compound & symmetry & functional & remark & result \\
\hline
triclinic HgGaBr4 & P-1, #2 & HSE06+D3(BJ) & - & computed smallest direct gap 3.598 eV \\
hexagonal LaIrPt & P-6m2, #187 & DFT (PBEsol) & doubtful & phonon-limited resistivity at 300 K 35.2 μΩ cm \\
Sc2SnP & Cmcm & rVV10 & - & density of states within about 0.2 eV of the Fermi level 0.417 states/eV per atom \\
tetragonal Y6Cd2AlIn3 & I4mm, #107 & r2SCAN meta-GGA & - & density 6.045 g/cm³; mean distance to the nearest neighbour 3.212 Å; lattice constant a 5.244 Å; lattice constant c 22.57 Å; mean distance from the Cd site to its 8 nearest neighbours 3.218 Å \\